compound	case	theory	remark	result
amorphous SiO2 with 4.1 OH/nm²	reaction O-H* + HfCp2Cl2 → O-Hf(C5H5)2Cl* + HCl (HfCp2Cl2 = dichlorobis(cyclopentadienyl)hafnium), 1.45 nm² cell, gas at 10 Pa	transition-state theory on rev-vdW-DF2//r²SCAN+rVV10	this method missed its lab check on sticking probabilities; a lower path may exist; one patch of a glass that a learned potential made; the adsorbed and transition states count from slightly different forms of the surface; the slab has a lower form	log10 of the net rate per site in s⁻¹ at 150 °C, ignoring competing reactions 0.2; log10 of the net rate per site in s⁻¹ at 250 °C, ignoring competing reactions -0.4; log10 of the net rate per site in s⁻¹ at 350 °C, ignoring competing reactions -0.9; log10 of the net rate per site in s⁻¹ at 450 °C, ignoring competing reactions -1.2
a-Si3N4 with an areal density of 4.3 per nm² for NH2 and 4.3 per nm² for NH	reaction N-H* + SiH2I2 → N-SiH2I* + HI, 1.16 nm² cell, gas at 10 Pa	transition-state theory on optB88-vdW//r²SCAN+rVV10	r2SCAN+rVV10 missed its lab check on sticking probabilities; its edge-sharing tetrahedra may be unusually reactive; one patch of a glass that a learned potential made; the adsorbed by-product has given its proton to another atom; the adsorbed molecule has a nearly broken bond; the slab has a lower form	log10 of the net rate per site in s⁻¹ at 150 °C, ignoring competing reactions 4.0; log10 of the net rate per site in s⁻¹ at 250 °C, ignoring competing reactions 3.1; log10 of the net rate per site in s⁻¹ at 350 °C, ignoring competing reactions 2.3; log10 of the net rate per site in s⁻¹ at 450 °C, ignoring competing reactions 1.7
clean W(110) surface	reaction SiH2I2 → SiHI* + H* + I* (in which further bonds part too), 1.13 nm² cell, gas at 10 Pa	transition-state theory on optB88-vdW//r²SCAN+rVV10	r2SCAN+rVV10 missed its lab check on sticking probabilities; a lower, reacted state exists; an upper limit; no saddle was found; other bonds change too	log10 of the net rate per site in s⁻¹ at 150 °C, ignoring competing reactions 4.2; log10 of the net rate per site in s⁻¹ at 250 °C, ignoring competing reactions 4.1; log10 of the net rate per site in s⁻¹ at 350 °C, ignoring competing reactions 4.1; log10 of the net rate per site in s⁻¹ at 450 °C, ignoring competing reactions 4.1
amorphous HfO2 with 6.7 OH/nm²	reaction O-H* + HfCp(NMe2)3 → O-Hf(C5H5)(NMe2)2* + HNMe2 (HfCp(NMe2)3 = (cyclopentadienyl)tris(dimethylamido)hafnium) at a full inhibitor layer of pyrrole (bound by pyrrole + OH* → C4H4N* + H2O; 3.3 per nm²), 1.19 nm² cell, gas at 10 Pa	transition-state theory on optB88-vdW//r²SCAN+rVV10	not checked against measurements; a surface atom is drawn up, over an unknown barrier; one patch of a glass that a learned potential made; other bonds change too; with estimated vibrations	log10 of the net rate per site in s⁻¹ at 150 °C, ignoring competing reactions -11.6; log10 of the net rate per site in s⁻¹ at 250 °C, ignoring competing reactions -10.7; log10 of the net rate per site in s⁻¹ at 350 °C, ignoring competing reactions -10.2
bare Ru(0001)	reaction Ru(dmbd)(CO)3 → Ru(dmbd)(CO)2* + CO* (Ru(dmbd)(CO)3 = tricarbonyl(2,3-dimethylbutadiene)ruthenium) at a full inhibitor layer of ethanol (bound by EtOH → C2H5O* + ½ H2; 5.7 per nm²), less one molecule per cell,, 1.57 nm² cell, gas at 10 Pa	transition-state theory on r²SCAN+rVV10	not checked against measurements; from a constrained structure, not a true saddle; the inhibitors move aside, over an unknown barrier; the rate leaves out the wait in a deeper state, so may be far too fast; the top may be a constrained point on the way into the layer; with estimated vibrations	log10 of the net rate per site in s⁻¹ at 150 °C, ignoring competing reactions -11.7; log10 of the net rate per site in s⁻¹ at 250 °C, ignoring competing reactions -10.0; log10 of the net rate per site in s⁻¹ at 350 °C, ignoring competing reactions -8.7
amorphous Al2O3 with 7.2 OH/nm²	reaction C2H5O* + H2O → EtOH + OH* at a full inhibitor layer of ethanol (bound by EtOH + OH* → C2H5O* + H2O; 5.4 per nm²), 1.11 nm² cell, gas at 10 Pa	transition-state theory on ωB97M-V//r²SCAN+rVV10	r2SCAN+rVV10 missed its lab check on layers' densities and losses; one patch of a glass that a learned potential made; the loss may only thin the layer; the reference surface relaxed to a lower form; the slab has a lower form	log10 of the net rate per site in s⁻¹ at 150 °C, ignoring competing reactions -0.2; log10 of the net rate per site in s⁻¹ at 250 °C, ignoring competing reactions 0.0; log10 of the net rate per site in s⁻¹ at 350 °C, ignoring competing reactions 0.1; log10 of the net rate per site in s⁻¹ at 450 °C, ignoring competing reactions 0.2